HSE06-D3(BJ)//r²SCAN+rVV10 predicts that the reaction O-[C3H9Si]* + Ru(EtCp)2 → O-Ru(EtCp)* + [C3H9Si]EtCp (Ru(EtCp)2 = bis(ethylcyclopentadienyl)ruthenium) at a full inhibitor layer of (dimethylamino)trimethylsilane (bound by SiMe3(NMe2) + H* → SiC3H9* + C2H7N; 3.4 per nm²) on Si(100)-(2×1), with one OH and one H on each dimer, and every OH on the same side of the row (1.18 nm² cell) (remark: not checked against measurements; crowded by its periodic images; from a constrained structure, not a true saddle) has an Ea from the adsorbed state of 6.87 eV. r²SCAN+rVV10 predicts that the etch step (*O)4Si + HF(g) → (*O)3SiF + *OH (HF breaking the Si-O back bond) on bare α-quartz SiO2(0001), closed by siloxane bridges (A = 1.44 nm² per surface cell) (remark: this method missed its lab check on barriers; a higher saddle may lie on the way) has an intrinsic activation energy (relative to the adsorbed reactant) of 1.72 eV, an apparent activation barrier relative to the separated reactants of 1.46 eV and an energy barrier of the back reaction from an intermediate of 0.53 eV.